When tetragonal NbP in I4<sub>1</sub>md (NbAs-type phase, stretched in the [001] direction under uniaxial stress conditions) is calculated with r2SCAN meta-GGA, the ε<sub>trans</sub> (⊥ load, ⊥ [100]) at ε<sub>axial</sub> = +30% is -5.8 %, the ε<sub>trans</sub> (⊥ load, ⊥ [100]) at ε<sub>axial</sub> = +32.5% is -6.1 %, the ε<sub>trans</sub> (⊥ load, ⊥ [100]) at ε<sub>axial</sub> = +35% is -6.4 % and the ε<sub>trans</sub> (⊥ load, ⊥ [100]) at ε<sub>axial</sub> = +37.5% is -6.8 %.
When rhombohedral Sb<sub>2</sub>Te<sub>3</sub> in R-3m (tetradymite structure, tensile loading in the [0001] direction, all other stress components relaxed to zero) is calculated with r2SCAN+rVV10, the ε<sub>trans</sub> (⊥ load, ⊥ [2-1-10]) at ε<sub>axial</sub> = +12.5% is -1.0 % and the ε<sub>trans</sub> (⊥ load, ⊥ [2-1-10]) at ε<sub>axial</sub> = +15% is -1.0 %.
We ran r2SCAN meta-GGA on hexagonal ZnS in P6<sub>3</sub>mc (B4 structure, tensile axis ∥ [2-1-10], uniaxial stress state) and found that its lateral strain in the [0001] direction at 1% elongation is -0.2 %, its lateral strain in the [0001] direction at 2.5% elongation is -0.5 %, its lateral strain in the [0001] direction at 5% elongation is -1.0 %, its lateral strain in the [0001] direction at 7.5% elongation is -1.5 %, its lateral strain in the [0001] direction at 10% elongation is -2.0 % and its lateral strain in the [0001] direction at 12.5% elongation is -2.5 %.
We ran r2SCAN meta-GGA on an ordered alloy with Ca on 1 of 16 W sites in W in Im-3m (W<sub>15</sub>Ca (Pm-3m), neutral cell, [100] uniaxial tension with lateral and shear stresses relaxed) and found that its lateral strain in the [010] direction at 15% elongation is -4.3 % and its lateral strain in the [010] direction at 17.5% elongation is -5.1 %.
When cubic RuSi in Pm-3m (under uniaxial tension along [221], all other stress components relaxed) is calculated with r2SCAN meta-GGA, the ε<sub>trans</sub> (⊥ load, ⊥ [1-10]) at ε<sub>axial</sub> = +1% is -0.2 %, the ε<sub>trans</sub> (⊥ load, ⊥ [1-10]) at ε<sub>axial</sub> = +2.5% is -0.5 % and the ε<sub>trans</sub> (⊥ load, ⊥ [1-10]) at ε<sub>axial</sub> = +5% is -1.0 %.
When hexagonal SiC in P6<sub>3</sub>mc (B4 structure, tensile axis ∥ [2-1-10], uniaxial stress state) is calculated with r2SCAN meta-GGA, the ε<sub>trans</sub> (⊥ load, ⊥ [0001]) at ε<sub>axial</sub> = +15% is -3.0 %, the ε<sub>trans</sub> (⊥ load, ⊥ [0001]) at ε<sub>axial</sub> = +17.5% is -3.5 %, the ε<sub>trans</sub> (⊥ load, ⊥ [0001]) at ε<sub>axial</sub> = +20% is -4.1 %, the ε<sub>trans</sub> (⊥ load, ⊥ [0001]) at ε<sub>axial</sub> = +22.5% is -4.7 %, the ε<sub>trans</sub> (⊥ load, ⊥ [0001]) at ε<sub>axial</sub> = +25% is -5.4 % and the ε<sub>trans</sub> (⊥ load, ⊥ [0001]) at ε<sub>axial</sub> = +27.5% is -6.1 %.